* a-InGaZnO4 (cooling rate 3 K/ps), Ga atom (bonded to 4 O; 2.90 Å from the defect) at interstitial H (charge -1; as a hydroxyl; nearest metals Ga at 2.4 Å, In at 2.6 Å, Ga at 2.7 Å, Ga at 2.9 Å and Zn at 3.1 Å): LAK on r²SCAN geometries (remark: such values missed their lab check; a learned potential made the glass; metals trap two of the electrons, and in HSE06 such forms are almost never as stable as charge +1) C_Q(⁷¹Ga) -16.9 MHz